amorphous SiO2 with 4.1 OH/nm², bis(tert-butylimido)bis(dimethylamido)molybdenum adsorbed on a full inhibitor layer of acetic acid (bound by AcOH + OH* → C2H3O2* + H2O; 3.4 per nm²), less one molecule per cell,, 1.45 nm² supercell
functional: transition-state theory on r2SCAN+rVV10
remark: not checked against measurements; one patch of a glass that a learned potential made; the slab has a lower form; with estimated vibrations
activation energy for molecular desorption from the Arrhenius equation at 250 °C: 0.84 eV
log10(A_des / s⁻¹) for molecular desorption at 250 °C: 19.7
lg(k_des/s⁻¹), molecular desorption, T = 150 °C: 9.7
lg(k_des/s⁻¹), molecular desorption, T = 250 °C: 11.6
lg(k_des/s⁻¹), molecular desorption, T = 350 °C: 12.9